Task: estimate the PBEsol result for NASICON-type CaTi₄P₆O₂₄ (ε_[0001] = +1.5%, uniaxial).
Answer: strain energy 0.785 meV atom⁻¹ and uniaxial normal stress (compression negative) 1.392 GPa

Q: What does LDA give for SnSe [P4/nmm]?
A: The calculated energy gap is 0.0 eV.
As measured, SnSe (orthorhombic distorted rocksalt) has a band gap of 0.9 eV.